{"formula": "α-Sn", "case": "-1.2% (001) biaxial strain", "xc": "HSE06", "DOS near E_F (about ±0.2 eV) [states/eV per atom]": 0.007, "E(ε) − E(0) [meV/atom]": 2.414, "average in-plane normal stress (+ tensile, − compressive) [GPa]": -0.895}
{"formula": "rhombohedral Al5N2PAs2", "sg": "No. 160", "xc": "N12", "computed VBM–CBM gap [eV]": 0.0}
{"formula": "AlB2-type CrB2", "sg": "No. 191", "xc": "r2SCAN", "total magnetic moment per atom [μB/atom]": 0.7}
{"formula": "Sr2PbSnO6", "sg": "P21/c", "xc": "vdW-DF-C09", "electron band mass [m₀]": 0.52}
{"formula": "tetragonal CsNaMg2Sb2", "sg": "No. 99", "xc": "PET-OMat-S (machine-learned potential)", "stiffness matrix element C44 [GPa]": 4.72, "isotropic Poisson ratio (VRH)": 0.251, "longitudinal wave velocity of the polycrystalline aggregate [km/s]": 2.729, "isotropic aggregate V_S [km/s]": 1.574, "θ_D from the mean sound velocity [K]": 158.8}
{"formula": "rhombohedral Al4BNP4", "sg": "No. 160", "xc": "r2SCAN", "ΔE_f [eV/atom]": -0.5}
{"formula": "Ba2GaO3Cl", "sg": "P4/nmm", "case": "on the lattice of Ba2InO3Cl", "xc": "HSE06", "computed E_g (direct) [eV]": 3.062}
{"formula": "SrGaH5", "sg": "F-43m", "case": "on the lattice of BaGaH5", "xc": "r2SCAN", "computed E_g (direct) [eV]": 3.265}